formula  space group  case  method  remark  result
tetragonal NbAl3  I4/mmm, No. 139  Cl bound to the Al vacancy, most favorable of the nonequivalent Al sites, Cl surrounded by 4 Nb and 8 Al atoms  r2SCAN  -  net Bader charge of chlorine -0.93 e; QTAIM atomic basin volume of Cl 17.8 Å3
hydroxylated α-Al2O3(1-102) surface with 4.1 terminal and 4.1 bridging OH groups per nm²  -  Cl atom (bonded to Al of the surface; accepting 2 H bonds from O) of reacted SiCl4 (split into Cl3Si (on O) and Cl (on Al)), surface coverage 0.82 nm⁻²  r2SCAN on r2SCAN+rVV10 geometries  other products may be lower  ground-state partial charge on Cl from Bader analysis -0.74 e; QTAIM charge of Cl in the presence of the core hole, including the hole's charge 0.02 e; Bader electrons gained by the adsorbate upon core-hole creation (overestimates the charge transfer) 0.19
a-Si2N2O with 1.7 NH2/nm², 3.4 OH/nm² and 3.4 NH/nm²  -  Cl atom (bonded to Hf; one of 4 alike) of intact adsorbed HfCl4, surface coverage 0.85 nm⁻²  r2SCAN on r2SCAN+rVV10 geometries  one small patch, and a learned potential made the glass; the surface is metastable, as it has a lower form  ground-state partial charge on Cl from Bader analysis -0.60 e; QTAIM charge of Cl in the presence of the core hole, including the hole's charge 0.10 e; Bader electrons gained by the adsorbate upon core-hole creation (overestimates the charge transfer) 0.13; range of initial-state Cl 2p3/2 core-level shifts among like atoms (max − min) 0.26 eV
bare (101) surface of anatase TiO2  -  Cl atom (bonded to Al) of intact adsorbed AlCl3, surface coverage 0.86 nm⁻²  r2SCAN on r2SCAN+rVV10 geometries  -  ground-state partial charge on Cl from Bader analysis -0.80 e; QTAIM charge of Cl in the presence of the core hole, including the hole's charge 0.05 e; Bader electrons gained by the adsorbate upon core-hole creation (overestimates the charge transfer) 0.13
bare (0001)-oriented titanium surface  -  Cl atom (in Cl4Mo; bonded to Mo, and to 2 Ti of the surface) of the adsorbed product of the step MoCl5 → MoCl4* + Cl*, surface coverage 0.84 nm⁻²  r2SCAN on r2SCAN+rVV10 geometries  the product may have lower forms  ground-state partial charge on Cl from Bader analysis -0.73 e; QTAIM charge of Cl in the presence of the core hole, including the hole's charge -0.14 e; Bader electrons gained by the adsorbate upon core-hole creation (overestimates the charge transfer) 0.59
α-cristobalite SiO2(101) with 4.9 Si-H groups per nm²  -  Cl atom (bonded to Al; one of 3 alike) of intact adsorbed AlCl3, surface coverage 0.61 nm⁻²  r2SCAN on r2SCAN+rVV10 geometries  -  ground-state partial charge on Cl from Bader analysis -0.80 e; QTAIM charge of Cl in the presence of the core hole, including the hole's charge 0.03 e; Bader electrons gained by the adsorbate upon core-hole creation (overestimates the charge transfer) 0.08; range of initial-state Cl 2p3/2 core-level shifts among like atoms (max − min) 0.07 eV
hydroxyl-terminated MgO(111) with 13.1 bridging OH groups per square nanometer  -  Cl atom (in Cl3Ti; bonded to Ti; accepting an H bond from O; Cl-Ti 2.46 Å) of the adsorbed product of the step O-H* + TiCl4 → O-TiCl3* + HCl, surface coverage 1.09 nm⁻²  r2SCAN on r2SCAN+rVV10 geometries  the product may have lower forms  ground-state partial charge on Cl from Bader analysis -0.70 e; QTAIM charge of Cl in the presence of the core hole, including the hole's charge 0.03 e; Bader electrons gained by the adsorbate upon core-hole creation (overestimates the charge transfer) 0.23
a-HfO2 (6.7 OH/nm²)  -  Cl atom (bonded to In; accepting an H bond from O; one of 2 alike) of intact adsorbed InCl3, surface coverage 0.84 nm⁻²  r2SCAN on r2SCAN+rVV10 geometries  one small patch, and a learned potential made the glass  ground-state partial charge on Cl from Bader analysis -0.61 e; QTAIM charge of Cl in the presence of the core hole, including the hole's charge 0.08 e; Bader electrons gained by the adsorbate upon core-hole creation (overestimates the charge transfer) 0.17; range of initial-state Cl 2p3/2 core-level shifts among like atoms (max − min) 0.10 eV